Calculated properties

The H–O complex (H_{i}–O_{i}) in monoclinic HfO2 (spin state with total moment 1 μB for defect charge 0 and 0 μB for defect charge -1) was studied in HSE06 (remark: one charge is never the lowest (negative U); the host also self-traps holes; from an extrapolated curve; such barriers missed their lab check, and real ones can be far lower), where its classical barrier to hole trapping by the defect in charge state -1, from configuration-coordinate curves equals 0.01 eV.

Within rev-vdW-DF2//r²SCAN+rVV10, the reaction Ga-O-H* + Sn(NMe2)4 → Ga-O-Sn(NMe2)3* + HNMe2 (next cycle's ligand exchange; following O-H* + GaMe3 → O-GaMe2* + CH4 and then O-GaMe2* + H2O → O-GaMe(OH)* + CH4 and then O-GaMe(OH)* + H2O → O-Ga(OH)2* + CH4; the grafted Ga is bonded to one O and one OH of the surface) on (101) face of α-cristobalite (SiO2) bearing 4.9 single silanols (≡Si–OH) per square nanometre (simulation box cross-sectional area: 1.63 nm2) (remark: not checked against measurements; includes a rearrangement of the surface; the starting surface has a lower form) is found to have an adsorption energy E_ads of the reactant (negative = exothermic) of -1.86 eV.